Calculated properties

compound  system  method  remark  E_reversed − E_initial (dopants fixed in place) [meV per formula unit]  spontaneous polarization Ps (half the switched charge along c) [μC/cm2]
polar orthorhombic (Pca21) HfO2 with Si on 6.25% of the cation sites and uncompensated vacancies on 1.56% of the O sites  stress-free, one quasi-random Hf30Si2O63 cell, uniform polarization reversal with the polar and spacer layers swapping roles  DFT-PBEsol  not checked against measurements  24.6  42.9